With r²SCAN, we obtain for Fe dopant on the Si lattice site at the Shockley partial with 90° between its line and Burgers vector in Si (Fd-3m) (Burgers vector 1/6⟨112⟩, line along ⟨110⟩, glide plane (111), core structure: glide set, with the single-period reconstruction, one defect per 15.4 Å of line) (remark: not checked against measurements) a charge transition level ε(0/-1) at the dislocation core, relative to the bulk VBM of 0.47 eV, a charge transition level ε(+1/0) in the bulk, relative to the VBM of 0.07 eV and a charge transition level ε(0/-1) in the bulk, relative to the VBM of 0.34 eV.

With r²SCAN, we obtain for Fe on Ga's site at the As core of the perfect 60° dislocation in GaAs (F-43m) (Burgers vector 1/2⟨110⟩, line along ⟨110⟩, glide plane (111), core structure: glide set, with a 5/7 ring and a single period, one defect per 16.0 Å of line) (remark: not checked against measurements) a charge transition level ε(0/-1) in the bulk, relative to the VBM of 0.48 eV.

Calculations on substitutional V on the Al site at a mixed-type threading dislocation with b = a + c in AlN (P63mc) (slip vector 1/3⟨11-23⟩, slip plane (1-100), line sense [0001], minimum-energy core found, single defect in a cell 10.0 Å long along the line) with HSE06 on r2SCAN geometries (remark: not checked against measurements) yield a charge transition level ε(+1/0) in the bulk, relative to the VBM of 2.29 eV and a charge transition level ε(0/-1) in the bulk, relative to the VBM of 4.67 eV.

With r²SCAN, we obtain for Nb on Si's site at the C core of the 30° Shockley partial in SiC (F-43m) (Burgers vector 1/6⟨112⟩, line along ⟨110⟩, glide plane (111), core structure: glide set, with its core atoms paired along the line, one defect per 12.3 Å of line) (remark: not checked against measurements) a charge transition level ε(+1/-1) at the dislocation core, relative to the bulk VBM of 1.25 eV.

Calculations on Zn_i at the 30° Al-core Shockley partial in AlAs (F-43m) (Burgers vector 1/6⟨112⟩, line along ⟨110⟩, glide plane (111), core structure: glide set, with its core atoms paired along the line, one defect per 16.1 Å of line) with r²SCAN (remark: not checked against measurements) yield a charge transition level ε(+2/0) in the bulk, relative to the VBM of 1.06 eV.

Calculations on N-site Se at an a-type TED in GaN (P63mc) (Burgers vector 1/3⟨11-20⟩, line along [0001], glide plane (1-100), core structure: 8 ring, one defect per 10.4 Å of line) with r²SCAN (remark: not checked against measurements) yield a charge transition level ε(+1/0) at the dislocation core, relative to the bulk VBM of 1.47 eV and a charge transition level ε(0/-1) at the dislocation core, relative to the bulk VBM of 1.58 eV.

Calculations on interstitial Li at the perfect screw dislocation in InP (F-43m) (Burgers vector 1/2⟨110⟩, line along ⟨110⟩, core structure: glide set, reconstructed with a double period, one defect per 16.7 Å of line) with r²SCAN (remark: not checked against measurements) yield a charge transition level ε(+1/-1) at the dislocation core, relative to the bulk VBM of 0.81 eV.

Calculations on Si_B substitutional defect at a 30° Shockley partial with As core in BAs (F-43m) (Burgers vector 1/6⟨112⟩, line along ⟨110⟩, glide plane (111), core structure: glide set, with its core atoms paired along the line, one defect per 13.5 Å of line) with HSE06 on r2SCAN geometries (remark: not checked against measurements; includes the potential of a charged line, which depends on the cell) yield a charge transition level ε(+1/-1) at the dislocation core, relative to the bulk VBM of 0.72 eV.

With HSE06 on r2SCAN geometries, we obtain for interstitial Cu at the Ga core of the 30° Shockley partial in GaSb (F-43m) (Burgers vector 1/6⟨112⟩, line along ⟨110⟩, glide plane (111), core structure: glide set, with its core atoms paired along the line, one defect per 17.3 Å of line) (remark: not checked against measurements; includes the potential of a charged line, which depends on the cell; an electronic state is unsure) a charge transition level ε(+1/-1) at the dislocation core, relative to the bulk VBM of 0.63 eV.

Calculations on In_Ga substitutional defect at a 90° Shockley partial with P core in GaP (F-43m) (Burgers vector 1/6⟨112⟩, line along ⟨110⟩, glide plane (111), core structure: glide set, with the double-period reconstruction, one defect per 15.4 Å of line) with r²SCAN (remark: not checked against measurements; includes the potential of a charged line, which depends on the cell) yield a charge transition level ε(0/-2) at the dislocation core, relative to the bulk VBM of 0.74 eV.

Calculations on B_N at the perfect screw dislocation in BN (F-43m) (b = 1/2⟨110⟩, ξ ∥ ⟨110⟩, lowest-energy core among those found, 10.2 Å of line per defect) with HSE06 on r2SCAN geometries (remark: not checked against measurements) yield a charge transition level ε(0/-1) in the bulk, relative to the VBM of 2.52 eV and a charge transition level ε(-1/-2) in the bulk, relative to the VBM of 3.87 eV.

With r²SCAN, we obtain for Cr_Ge at the perfect screw dislocation in Ge (Fd-3m) (Burgers vector 1/2⟨110⟩, line along ⟨110⟩, core structure: glide set, reconstructed with a double period, one defect per 16.1 Å of line) (remark: not checked against measurements) a charge transition level ε(0/-1) in the bulk, relative to the VBM of 0.32 eV.